At the PBE0-D3(BJ) on r²SCAN+rVV10 geometries level, the reaction Si-N + CH3OH → Si-OCH3 + H-N of one molecule with one Si-N bond in Si2N2O in non-crystalline form (one representative bond, length 1.75 Å, reacting Si center with 1 O and 3 N neighbors, departing N with 3 Si at 87° and 134° relative to the bond) (remark: a learned potential made the glass) shows a calculated zone-center band gap of the bare supercell before adding the molecule of 5.91 eV and a calculated zone-center band gap of the supercell with the intact molecule next to the reaction site of 5.97 eV.
At the HSE06 on r²SCAN geometries level, interstitial Ge at the Lomer edge dislocation in Ge (Fd-3m) (Burgers vector 1/2⟨110⟩, line along ⟨110⟩, glide plane (001), core structure: 5/7 ring, one defect per 16.1 Å of line) (remark: not checked against measurements; an electronic state is unsure; the crystal between the cell's cores is strongly sheared) shows an equilibrium charge state q at the dislocation core for EF = E_VBM + 12% of Eg of 0.00 e, a most stable charge state in the bulk with the Fermi level 12% of the way up the gap of 2 e and a +2/0 charge-state transition energy in the bulk crystal, away from the dislocation, referenced to the bulk valence band edge of 0.34 eV.